Simulation summary

PBEsol ΔSCF on r2SCAN geometries gives a substitutional bismuth atom next to a substitutional gallium atom in diamond-cubic Ge (No. 227) (at the measured lattice, charge 0, atom: Bi with 1 Ga at 2.68 Å and 3 Ge at 2.68 Å, part of the defect) (remark: such values missed their lab check, which had only other elements; one k-point can split like atoms by about 0.3 eV; the frozen core may make Bi's shifts too large) a core-level Bi 4f binding-energy shift (relative to Bi on Ge's site at charge +1) of -0.40 eV.